DFT results

S-substituted polar orthorhombic ZrO2 (Pca2_1) with S on 6.25% of the anion sites, Zr32O60S4 cell at zero stress, most favorable ferroelectric switching path found without constraints in 32 formula units | DFT (LDA) (remark: not checked against measurements) | ferroelectric switching barrier: 25.2 meV per formula unit
reconstructed OH-terminated a-InGaZnO4 surface, recoil ejection of Zn from the surface, kick along the outward normal to the Zn atom, which has 4 Zn-O bonds to the surface and lies 1.66 Å below the highest atom, 1.16 nm² cell at 0 K, one trajectory after a recoil of 14.99 eV, the departing fragment being the kicked atoms with any ligands that hung on them, less any that have broken away | r²SCAN molecular dynamics (remark: a learned potential made the glass) | magnetization inside the outgoing fragment's atomic spheres at 8.13 fs: 0.00 μB | magnetization inside the outgoing fragment's atomic spheres at 16.71 fs: 0.00 μB | magnetization inside the outgoing fragment's atomic spheres at 24.19 fs: 0.00 μB | magnetization inside the outgoing fragment's atomic spheres at 33.19 fs: 0.00 μB | magnetization inside the outgoing fragment's atomic spheres at 43.69 fs: 0.00 μB | magnetization inside the outgoing fragment's atomic spheres at 55.69 fs: 0.16 μB